the InGaZnO₄ (11-20)/Sb₂Te₃ (0001) heterojunction was studied in r2SCAN+rVV10 with HSE06 band edges, where its ΔE_v (InGaZnO₄ relative to Sb₂Te₃) equals -1.80 eV and its ΔE_c (InGaZnO₄ relative to Sb₂Te₃) equals 0.976 eV.
R-3m RbPrSe2(0001) on R-3m RbLaS2(0001), fit 2 was studied in r2SCAN+rVV10 with HSE06 band edges (remark: 4f levels left out), where its ΔE_v (RbPrSe₂ relative to RbLaS₂) equals 0.726 eV and its ΔE_c (RbPrSe₂ relative to RbLaS₂) equals -0.187 eV.
the BaHCl (001)/TiO₂ (100) (P4₂/mnm) heterojunction was studied in r2SCAN+rVV10 with HSE06 band edges, where its ΔE_v (BaHCl relative to TiO₂) equals 1.20 eV and its ΔE_c (BaHCl relative to TiO₂) equals 2.26 eV.
Within r2SCAN+rVV10 with HSE06 band edges, Fddd TiGe2(010) on C2/m Ga4GeO8(20-1) (remark: this method failed a lab check: a barrier's change between two metals on one substrate) is found to have an E_c − E_F at the interface of 0.00898 eV and an E_F − E_v at the interface of 4.24 eV.
Within r2SCAN+rVV10 with HSE06 band edges, Cmcm ZrSi2(010) on P63/mmc InSe(0001) (remark: this method failed a lab check: a barrier's change between two metals on one substrate) is found to have an E_c − E_F at the interface of 0.382 eV and an E_F − E_v at the interface of 0.740 eV.
Within r2SCAN+rVV10, Ti₃AlN (100)/TlBiS₂ (0001), fit 2 (remark: this method failed a lab check: work of separation) is found to have a work of separation per unit area of 0.671 J/m².
Within r2SCAN+rVV10, Fm-3m Au(111) on P-3m1 SrMg2As2(10-11), fit 3 is found to have a minimum interfacial distance of 2.59 Å and an interface dipole potential of 2.13 eV.
ErSb on ZnS(110) was studied in r2SCAN with HSE06 band edges (remark: this method failed a lab check: a barrier's change between two contacts on one III–V crystal; this method failed a lab check: a barrier's change between two nitrides or other such compounds on Si or Ge; 4f levels left out), where its E_c − E_F at the interface equals 1.82 eV and its E_F − E_v at the interface equals 1.54 eV.
Mg (10-11)/Hf₃AlN (001), fit 2 was studied in r2SCAN+rVV10, where its work of separation per unit area equals 2.53 J/m², its minimum interfacial distance equals 2.83 Å and its V_CPD equals -0.161 eV.
Within r2SCAN+rVV10, MgI₂ (0001)/Mg₂Sn (111) is found to have a work of separation per unit area of 0.203 J/m², a minimum interfacial distance of 3.46 Å and an interface dipole potential of -0.424 eV.
Hf₂Ge (211)/Bi (01-12) was studied in r2SCAN+rVV10, where its work of separation per unit area equals 1.72 J/m², its minimum interfacial distance equals 2.75 Å and its V_CPD equals 0.207 eV.
1L PdSe₂ on a Zn (10-10) electrode was studied in r2SCAN+rVV10 with HSE06 band edges (remark: this method failed a lab check: a barrier's change between two contacts, against spectra), where its E_c − E_F at the interface equals 0.802 eV and its E_F − E_v at the interface equals 1.44 eV.
InGaP₂ (100) [zincblende (110)]/cubic ZrO₂ (110) was studied in r2SCAN+rVV10, where its work of separation per unit area equals 0.915 J/m², its minimum interfacial distance equals 1.82 Å and its interface dipole potential equals 2.53 eV.
Within r2SCAN+rVV10 with HSE06 band edges, a Cu (100)/BaHI (001) Schottky contact (remark: this method failed a lab check: a barrier's change between two metals on one substrate) is found to have an E_c − E_F at the interface of 1.17 eV and an E_F − E_v at the interface of 2.32 eV.
WC (11-20)/ScAlN₂ (100) [wurtzite (11-20)] was studied in r2SCAN+rVV10, where its minimum interfacial distance equals 1.50 Å and its interface dipole potential equals 1.05 eV.
Within r2SCAN+rVV10, Al (100)/PbTe (100) (remark: this method failed a lab check: work of separation) is found to have a work of separation per unit area of 0.679 J/m².